First-principles data

| Compound | Case | Functional | Remark | Result |
|---|---|---|---|---|
| the gas-phase reaction AlH3(NMe3) → AlH(NMe3) + H2 | - | CCSD(T)//PBE0-D3(BJ) | not checked against measurements | one-step enthalpic barrier at 298 K 268.7 kJ/mol |
| gas-phase reaction RuO4 + SiF(OSiH3)3 → RuO3(OSi(OSiH3)3)F | second reactant: a molecular model of a fluoride; surface modeled: silica | ωB97M-V//ωB97X-D3(BJ) | not checked against measurements; the saddle lies below the product; a lower saddle may exist | enthalpy of the singlet transition state relative to the separated reactants at 298 K 127.8 kJ/mol |
| the gas-phase silylation WCl5 + Si2H6 → W(SiH3)Cl4 + SiH3Cl | - | r2SCAN-D4//ωB97X-D3(BJ) | not checked against measurements; strong spin-orbit coupling is left out | ΔH‡(298 K) relative to separated reactants on the doublet surface 96.0 kJ/mol |
| addition reaction RuOF₄ + CH₃OH → Ru(CH₃O)(OH)F₄ in the gas phase | - | ωB97M-V//ωB97X-D3(BJ) | not checked against measurements; spin-contaminated | enthalpy of the singlet transition state relative to the separated reactants at 298 K 136.8 kJ/mol |
| gas-phase reaction InCl2(NHEt) → InCl2(NH2) + C2H4 | - | r2SCAN-D4//ωB97M-V | not checked against measurements | one-step enthalpic barrier at 298 K 238.8 kJ/mol |
| gas-phase reaction TeH(tBu) → Te + isobutane | - | ωB97M(2)//PBE0-D3(BJ) | not checked against measurements; the products need a change of spin | one-step enthalpic barrier at 298 K 160.9 kJ/mol |
| vapor-phase conversion of Rh(CH₂CHCH₂)(CO)₂ into RhH(CH₂CHCH₂)(OH)(CO)₂ via H₂O oxidative addition | - | r2SCAN-D4//ωB97X-D3(BJ) | the same calculation in ωB97M-V missed its lab check on activation energies | enthalpy of the singlet transition state relative to the separated reactants at 298 K 142.9 kJ/mol |
| gas-phase protolysis RhCp(CO)2 + HI → RhI(CO)2 + CpH | - | r2SCAN-D4//ωB97X-D3(BJ) | the same calculation in ωB97M-V missed its lab check on activation energies; the saddle lies below the separated products | enthalpy of the singlet transition state relative to the separated reactants at 298 K 67.7 kJ/mol |
| gas-phase reaction WO2F2 + SiH4 → WO2HF + SiH3F | - | r2SCAN-D4//PBE0-D3(BJ) | not checked against measurements | single-step enthalpy barrier at 298 K from separated reactants 63.3 kJ/mol |
| the gas-phase reaction SnI4 + H2O → SnI3(OH) + HI | - | ωB97M-V//PBE0-D3(BJ) | not checked against measurements; the barrier from the reactants' complex may be much higher | single-step enthalpy barrier at 298 K from separated reactants 88.0 kJ/mol; single-step Gibbs energy of the transition state relative to separated reactants at 298 K and 1 bar 126 kJ/mol; single-step Gibbs energy of the transition state relative to separated reactants at 500 K and 1 bar 152 kJ/mol; single-step Gibbs energy of the transition state relative to separated reactants at 700 K and 1 bar 178 kJ/mol |
| gas-phase reaction Cu(dmap)2 → CuH(dmap) + CH3N(CH3)CH2C(CH3)O | dmap: 1-dimethylamino-2-propoxide | optB88-vdW//PBE0-D3(BJ) | the same calculation in ωB97M-V missed its lab check on main-group barriers; the saddle lies below the separated products | enthalpy barrier at 298 K for one step 123.7 kJ/mol |
| gas-phase reaction PH2(NEtMe) → PH3 + MeN=CHMe | - | PBE0-D3(BJ) | not checked against measurements | one-step enthalpic barrier at 298 K 319.6 kJ/mol; single-step entropy of the transition state relative to the reactants at 298 K and 1 bar -4 J/(mol K) |
| vapor-phase conversion of RhCl(CO) into RhH(NH₂)Cl(CO) via NH₃ oxidative addition | - | PW6B95-D3(BJ)//ωB97X-D3(BJ) | the same calculation in ωB97M-V missed its lab check on activation energies | enthalpy of the singlet transition state relative to the separated reactants at 298 K 34.8 kJ/mol |
| vapor-phase conversion of Ru(CO)₃ into RuH(NH₂)(CO)₃ via NH₃ oxidative addition | - | PBE0-D3(BJ)//ωB97X-D3(BJ) | the same calculation in ωB97M-V missed its lab check on activation energies | enthalpy of the singlet transition state relative to the separated reactants at 298 K -31.2 kJ/mol |
| gas-phase reaction SiH2I2 → SiHI + HI | - | RPBE//PBE0-D3(BJ) | the same calculation in ωB97M-V missed its lab check on main-group barriers; the saddle lies below the separated products | enthalpy barrier at 298 K for one step 219.6 kJ/mol |
| In(CH₂)(CH₃)₂ + H₂O abstraction channel of the gas-phase In(CH₃)₃ + OH reaction | - | PW6B95-D3(BJ)//ωB97X-D3(BJ) | the same calculation in ωB97M-V missed its lab check on activation energies | ΔH‡(298 K) relative to separated reactants on the doublet surface -53.3 kJ/mol |